DFT results

Crystal	Symmetry	Case	Method	Remark	Result
HfZrSSe3	P-3m1	neutral Zr-on-Hf antisite, 48-atom cell	rVV10	-	computed widest gap near the Fermi level 0.312 eV; computed gap between filled and empty levels 0.312 eV
trigonal UV2O6	P-31m, no. 162	-	HSE06 hybrid DFT	doubtful	computed band gap 0.0 eV
tetragonal Mg7InSn2	I4/mmm, no. 139	neutral Sn monovacancy (V_Sn), 30 atoms/cell	r2SCAN meta-GGA	-	mean outward shift of the defect site's first shell of neighbours -0.219 Å; largest shift of a host atom 0.253 Å
IrPdZnSn	I-4m2	(100) surface, 8.3 Å film	r²SCAN+SOC	-	work function 4.6 eV
Zr2Sn3S5Se5	P3m1	neutral Zr vacancy (next to 3 S and 3 Se), 45-atom cell	r²SCAN0	-	computed widest gap near the Fermi level 1.831 eV; computed gap between filled and empty levels 1.831 eV
rhombohedral BaTl2Cr2O8	R-3m, no. 166	neutral O self-interstitial (O_i), 26 atoms/cell	DFT (PBEsol)	-	net spin moment of the cell 2 μB; largest spin moment on one atom 1.312 μB
In2AlPSb2	I-4m2	(100) surface, 8.8 Å film	HISS+SOC	-	electron affinity 3.8 eV
TaWIr6	P4/mmm	-	r2SCAN meta-GGA	-	lattice constant a 5.496 Å; lattice constant c 3.881 Å